Q: What does r2SCAN meta-GGA give for a 2D form of PtSSe (remark: doubtful)?
A: The electron affinity is 4.86 eV.

Q: What does SevenNet-l3i5 (machine-learned potential) give for ordered In0.75Ga0.25P0.25Sb0.75 (Cm)?
A: The formation energy is -0.16 eV per atom.